First-principles data

compound & space group & system & functional & mean NN distance [Å] & height difference between the highest and lowest nuclei in the film [Å] & minimum atomic pair distance r$_{min}$ [Å] \\
\hline
NiTa$_8$(110) surface & #139 & d$_{slab}$ = 6.7 Å & r²SCAN & 2.738 & 4.420 & 2.668 \\
SmSF(100) surface & #129 & d$_{slab}$ = 3.9 Å & GGA-PBEsol & 2.476 & 2.863 & 2.376 \\